- elementary step CHCHCHCHCHO* + O* → CCHCHCHCHO* + OH* on Ni(111): r2SCAN+rVV10//rev-vdW-DF2 (remark: not checked against measurements) reaction energy (each species adsorbed separately) 0.11 eV
- Si(100)-(2×1):Cl with one Cl on each dimer atom, etch step (*Si)SiCl3 + Cl(g) → *Si• + SiCl4(g) (Cl• breaking the last Si-Si back bond; once the site has reacted with 2 Cl2), simulation cell with a 1.18 nm² cross-section parallel to the surface: RPBE//r2SCAN+rVV10 (remark: not checked against measurements; includes the strain of a crowded layer; its electronic state is in doubt; without the halogen atom's spin-orbit coupling) reaction energy (from the separated reactants to the adsorbed products, before desorption) -5.76 eV
- amorphous SiO2 with 4.1 OH per 100 Å² of surface, reaction Mo(CO)6 → Mo(CO)5* + CO at a full inhibitor layer of 2,2,6,6-tetramethyl-3,5-heptanedione (enol) (bound by Hthd + OH* → C11H19O2* + H2O; 1.4 per nm²), cell footprint 1.45 nm²: ωB97M-V//r2SCAN+rVV10 (remark: not checked against measurements; one patch of a glass that a learned potential made; the reference layer relaxed to a lower form; the separated products may be too high; the slab has a lower form) reaction energy (from the separated reactants to the separated products) 0.61 eV
- ligand detachment step on Al3Ta(110) with Al termination (Ta(CH3CH(CH2)CH3)Cl4* → TaCl4* + CH3CH(CH2)CH3*): r2SCAN+rVV10//rev-vdW-DF2 (remark: this method puts whole depositions too far uphill; the program warned about an electronic state) reaction energy (each species adsorbed separately) -0.86 eV
- elementary step Ir(CH2CHCH2)(CO)* + * → Ir(CH2CHCH2)* + CO* on Ir(211): r2SCAN+rVV10//rev-vdW-DF2 (remark: this method puts whole depositions too far uphill) reaction energy (each species adsorbed separately) -0.30 eV
- amorphous hydrogenated silicon carbonitride (a-SiCN:H) containing 39 at.% hydrogen (Si36N22C28H54 model), reaction Si-CH3 + NH3 → Si-NH2 + CH4 of one molecule with one Si-CH3 bond, minimum encountered when sampling such bonds: r2SCAN on r2SCAN+rVV10 geometries (remark: the same calculation in r2SCAN+rVV10 missed its lab check on reaction energies; the glass is a bond-switching model) reaction energy (from the free gas and the empty glass, with the by-product removed to the gas, negative if favourable) -1.06 eV
- the reaction HCN* → CN* + H* on Si/Ti-terminated C54-TiSi2(131) (axes a < b < c): optB88-vdW//rev-vdW-DF2 (remark: not checked against measurements; the surface itself rearranges) reaction energy (each species adsorbed separately) 0.24 eV
- NH2/NH-terminated amorphous Si3N4 (4.3 NH2/nm², 4.3 NH/nm²), reaction NH2* + AcOH → OAc* + NH3 (AcOH = acetic acid), cell footprint 1.16 nm²: r2SCAN+rVV10 (remark: not checked against measurements; its edge-sharing tetrahedra may be unusually reactive; one patch of a glass that a learned potential made; the slab has a lower form) reaction energy (from the separated reactants to the adsorbed products) -1.01 eV, reaction energy (from the separated reactants to the separated products) -0.68 eV, desorption energy of the gaseous product 0.33 eV
- amorphous Al2SiO5, reaction Si-O + HF → Si-F + H-O of one molecule with one Si-O bond, at one 1.72 Å bond picked for a low transition state, with the attacked Si bonded to 5 O, and the leaving O to 1 Si and 2 Al at angles of 98° and 132° to the bond: rev-vdW-DF2 on r2SCAN+rVV10 geometries (remark: the same calculation in r2SCAN+rVV10 missed its lab check on reaction energies; a learned potential made the glass; the search is unsure in glasses with a metal; the molecule splits at another bond first) reaction energy (from the free gas and the empty glass, negative if favourable) -0.34 eV
- NiAl(110) with 9.7 fluorine atoms per square nanometre on the terrace, etch step *NiF + *F → NiF2(g) (the Ni is an adatom, and takes F from the terrace), simulation cell with a 0.92 nm² cross-section parallel to the surface: rev-vdW-DF2//r2SCAN+rVV10 (remark: not checked against measurements; other bonds change too; the open-shell product is less sure) reaction energy (to the separated products) 3.16 eV, desorption energy of the gaseous product (from its lowest adsorbed form found) 3.14 eV
- the reaction TaNI3* + H* → TaNI2* + HI* on N-terminated ε-TaN(10-11): optB88-vdW//rev-vdW-DF2 (remark: this method puts whole depositions too far uphill) reaction energy (each species adsorbed separately) 1.76 eV
- the reaction CH2N* → CH2* + N* on W(110): RPBE//rev-vdW-DF2 (remark: not checked against measurements) reaction energy (each species adsorbed separately) -0.69 eV